First-principles data

Hf2 N2 Ti1 (space group R3̄m), under +3.38% shear between [0001] and [11̄00] / BEEF-vdW / E(ε) − E(0): 5.473 meV per atom / shear stress τ: 3.694 GPa